Computed values

Within r²SCAN, MgAu5Zn (P4/mmm) is found to have a shortest Au–Zn bond length of 2.61 angstrom, an Au–Au nearest-neighbor distance of 2.89 angstrom and a shortest Mg–Au bond length of 2.89 angstrom.

Within r²SCAN, Sc6Fe2Ag (Immm) is found to have a Fe–Fe nearest-neighbor distance of 2.18 angstrom, a shortest Sc–Fe bond length of 2.62 angstrom and a shortest Sc–Ag bond length of 2.88 angstrom.

Within r²SCAN, Na3LiH4 (Cmmm) is found to have a shortest Li–H bond length of 2.22 angstrom and a shortest Na–H bond length of 2.31 angstrom.

Within r²SCAN, monopotassium phosphoramidate (KPO3NH3) (P21/c) is found to have a shortest N–H bond length of 1.04 angstrom, a shortest P–O bond length of 1.51 angstrom and a shortest K–O bond length of 2.69 angstrom.

Rb4LaAc3S8 (R-3m) was studied in r2SCAN+rVV10, where its shortest La–S bond length equals 2.94 angstrom, its shortest Ac–S bond length equals 3.00 angstrom and its shortest Rb–S bond length equals 3.38 angstrom.

VSbSe4 (C2/m) was studied in r2SCAN+rVV10, where its shortest V–Se bond length equals 2.55 angstrom and its shortest Sb–Se bond length equals 2.68 angstrom.

Ac4O4Se3 (Amm2) was studied in r²SCAN, where its shortest Ac–O bond length equals 2.45 angstrom and its Se–Se nearest-neighbor distance equals 2.50 angstrom.

Within r2SCAN+U, PbMnNpO5 (P-1) is found to have a shortest Np–O bond length of 1.95 angstrom, a shortest Mn–O bond length of 2.02 angstrom and a shortest Pb–O bond length of 2.34 angstrom.

Within r2SCAN+U, CaTiF5 (P21/c) is found to have a shortest Ti–F bond length of 1.91 angstrom and a shortest Ca–F bond length of 2.21 angstrom.

EuLuCuTe3 (Cmcm) was studied in r2SCAN+rVV10, where its shortest Cu–Te bond length equals 2.62 angstrom, its shortest Lu–Te bond length equals 3.00 angstrom and its shortest Eu–Te bond length equals 3.28 angstrom.

Ac3AlVS7 (P63) was studied in r²SCAN, where its shortest Al–S bond length equals 2.21 angstrom, its shortest V–S bond length equals 2.56 angstrom and its shortest Ac–S bond length equals 2.98 angstrom.

Within r²SCAN, Ba5Pt2Au2 (Cmce) is found to have a Pt–Pt nearest-neighbor distance of 3.01 angstrom, a shortest Ba–Pt bond length of 3.31 angstrom and a shortest Ba–Au bond length of 3.34 angstrom.

Within r²SCAN, Cs2ScTe3O12 (R-3m) is found to have a shortest Te–O bond length of 1.86 angstrom, a shortest Sc–O bond length of 2.08 angstrom and a shortest Cs–O bond length of 3.16 angstrom.

LaCe3Y2N6 (C2/m) was studied in r²SCAN, where its shortest Ce–N bond length equals 2.44 angstrom, its shortest Y–N bond length equals 2.49 angstrom and its shortest La–N bond length equals 2.60 angstrom.

CaNpZrO6 (P-31c) was studied in r²SCAN, where its shortest Np–O bond length equals 2.06 angstrom, its shortest Zr–O bond length equals 2.11 angstrom and its shortest Ca–O bond length equals 2.42 angstrom.

YbAtF (P4/nmm) was studied in r2SCAN+rVV10, where its shortest Yb–F bond length equals 2.40 angstrom and its shortest Yb–At bond length equals 3.33 angstrom.